DFT results

Ga3SiCN3 (Pmn21) by G₀W₀@r²SCAN (with r²SCAN's spin-orbit coupling added) → calculated spin-orbit-corrected G0W0 minimum direct gap 3.79 eV, calculated difference between the direct and fundamental band gaps (G0W0+SOC) 0.00 eV
Ti7TcO8(SO4)8 (P1) by DFT (r2SCAN) → mean atomic volume 13.2 Å³/atom
LiRhIn2 (Fm-3m) by DFT (r2SCAN) → mean atomic volume 16.9 Å³/atom
La16MgNi7Ir8O48 (P-1) by r²SCAN+U (remark: the magnetic order is undecided) → largest atomic magnetic moment 1.68 Bohr magnetons, magnetization 0.05 T, energy of the lowest non-ferromagnetic order relative to the ferromagnetic state -4 meV per magnetic atom
Cs2NaGaP2 (Ibam) by DFT (r2SCAN) → calculated smallest direct gap 1.80 eV
Zr2FeSi2 (C2/m) by DFT (r2SCAN) → net spin moment 0.00 μB per atom
Pd5Sn (Cmme) by DFT (r2SCAN) → calculated band-gap energy 0.00 eV
Sc4CN (P2/m) by DFT (r2SCAN) → net spin moment 0.00 μB per atom
ThIrH3 (P21/m) by DFT (r2SCAN) → modulus of rigidity 47 GPa, Young's modulus E 125 GPa
GeNbTe6 (C2/m), (10-1) surface by r²SCAN+D4 → γ_surf 0.26 J m⁻²
LaMgNi2 (Pnma) by DFT (r2SCAN) → modulus of rigidity 23 GPa, Young's modulus E 63 GPa
Er2Rh3Ge (R-3m) by DFT (r2SCAN) → density ρ 11.47 g/cc, density of states at the Fermi level 0.52 per eV per atom
Pt4Te3Cl4 (P-1), (011) surface by r²SCAN+rVV10 → E_vac − E_CBM (semilocal DFT) 5.17 eV, E_vac − E_VBM (semilocal DFT) 5.64 eV
BaPtSn3 (I4mm) by DFT (r2SCAN) → net spin moment 0.00 μB per atom
wurtzite-kesterite copper zinc silicon selenide by hybrid DFT (HSE06) → calculated band-gap energy 2.07 eV; vs experiment: band gap = 2.22 eV (wurtz-kesterite, direct)
YSiI (P-3m1) by r²SCAN+rVV10 → density ρ 4.92 g/cc, formation energy with respect to competing phases -11 meV atom⁻¹, cohesive energy 4.71 eV/atom, density of states at the Fermi level 0.26 per eV per atom
Ag2HgSnSeS3 (Cm) by DFT (r2SCAN) → heat of formation -0.30 eV/atom
ordered Hf0.25Zr0.75 (P6/mmm), (10-11) surface by DFT (r2SCAN) → γ_surf 2.04 J m⁻²
Ga2SnTe (I-42d) by HSE06 with spin-orbit coupling → Eg,dir − Eg (HSE06+SOC) 0.00 eV, SOC-induced band gap narrowing (HSE06) 0.20 eV
Pt5InSi (P4/mmm) by DFT (r2SCAN) → mean atomic volume 15.9 Å³/atom
Mg5MnRh6 (Cmmm) by DFT (r2SCAN) → modulus of rigidity 73 GPa, Young's modulus E 185 GPa
hexagonal perovskite Ba5Nb4O15, (0001) surface by HSE06, as a correction to r²SCAN+rVV10 → HSE06 ionization potential of the most stable surface 5.94 eV, HSE06 electron affinity 1.82 eV
ScB4 (P4/mbm), (111) surface by r²SCAN+rVV10 → γ_surf 2.01 J m⁻²
La2MgAl3 (R-3m), (01-15) surface by r²SCAN+rVV10 → γ_surf 1.28 J m⁻²
vacancy-ordered double perovskite Rb2HfCl6 (Fm-3m) by hybrid DFT (HSE06) → calculated smallest direct gap 5.41 eV, calculated band gap with SOC 5.31 eV
ZrTi7O16 (P1), (10-1) surface by DFT (r2SCAN) → γ_surf 1.17 J m⁻²
TaMoC (C2/m) by DFT-LDA → mean atomic volume 12.7 Å³/atom
Ag16Hg7TiSn8Se8S24 (Cm) by r²SCAN+rVV10 (remark: the magnetic order is undecided) → largest atomic magnetic moment 0.67 Bohr magnetons, magnetization 0.01 T, abs(P(EF)) 6 %, energy of the lowest non-ferromagnetic order relative to the ferromagnetic state 0.0 meV per magnetic atom
spinel cobalt chromite, (100) surface by r²SCAN+U → γ_surf 1.85 J m⁻²
PdAl2 (Fm-3m) by DFT (r2SCAN) → net spin moment 0.00 μB per atom
Co2TaSe2 (Pnma) by r²SCAN+rVV10 → heat of formation -0.46 eV/atom
magnesium oxide by hybrid DFT (HSE06) → heat of formation -2.80 eV/atom; vs experiment: formation enthalpy = -143.84 kcal/mol (periclase)